DFT results

rev-vdW-DF2 run on Ge₃Se₂SnTe₂ [No. 160], -2.25% [11̄00] uniaxial strain, lateral dimensions fixed finished: calculated energy band gap = 0.2 eV